Computed values

| Crystal | Space group | System | Method | Remark | Result |
|---|---|---|---|---|---|
| triiron silicide (Fe₃Si) | P6₃/mmc | (0001) slab, 8.1 Å thin film | r2SCAN | doubtful | mL (most magnetic element) 0.047 Bohr magnetons |
| Co₁₁Pb₃Si₂ | P4/mmm | - | r2SCAN | doubtful | mL (most magnetic element) 0.048 Bohr magnetons |
| MnCo2In | Fm-3m | - | r2SCAN | doubtful | mL (most magnetic element) 0.011 Bohr magnetons |
| CrAl₃ | P6₃/mmc | (0001) slab, 9.1 Å thin film | r2SCAN | doubtful | mL (most magnetic element) -0.004 Bohr magnetons |
| Co11Pb4Si | Pm-3m | - | r2SCAN | doubtful | mL (most magnetic element) 0.055 Bohr magnetons |
| Co | Fm-3m | - | PBEsol | - | mL (most magnetic element) 0.068 Bohr magnetons |
| FrCsMn2Br6 | P-6m2 | - | PBEsol | not the ground state | mL (most magnetic element) 0.012 Bohr magnetons; ΔE_mix vs. P63/mmc FrMnBr₃ and P63/mmc CsMnBr₃ 0.199 meV per atom; Poisson's ratio νH in the Hill approximation 0.310; vL (polycrystal) 2.207 km s⁻¹; vt (polycrystal) 1.158 km s⁻¹; Debye temperature from elastic constants 121.7 K |
| NbCo3NiAg | R3m | - | r2SCAN | doubtful | mL (most magnetic element) 0.070 Bohr magnetons; ΔE_mix vs. F4̄3m NbCo₄Ag and F4̄3m NbNi₄Ag 8.682 meV per atom |
| NaLiMn₂Cl₆ | R3 | - | PBEsol | - | mL (most magnetic element) 0.003 Bohr magnetons; ΔE_mix vs. R3̄ NaMnCl₃ and R3̄ LiMnCl₃ 4.737 meV per atom; Poisson's ratio νH in the Hill approximation 0.323; vL (polycrystal) 4.243 km s⁻¹; vt (polycrystal) 2.168 km s⁻¹; Debye temperature from elastic constants 261.3 K |